Simulation summary

Crystal; Symmetry; System; Method; Remark; Top optical phonon [cm⁻¹]
LaScS2; P4/mmm; -; DFT-HSE06; without LO-TO splitting; 332
Pb4ZnSe2Te3; R3m; -; DFT-PBEsol; without LO-TO splitting; 140
Sc2Se3; Pnma; +3% biaxial strain parallel to (001); DFT-HSE06; without LO-TO splitting; 279
Nb3Co2Al3; P-62m; -; DFT-PBEsol; without LO-TO splitting; 334
Ti3MoAl4; C2/m; -; DFT-PBEsol; without LO-TO splitting; 358
HfFeGa5; P4/mmm; -; DFT-r2SCAN; without LO-TO splitting; 302
ordered CaSe0.25Te0.75; Cmmm; -; DFT-PBEsol; without LO-TO splitting; 239
TiVSi; P4/nmm; +2% uniaxial strain along [100], other dimensions held; MACE-MPA-0 (machine-learned potential); without LO-TO splitting; 360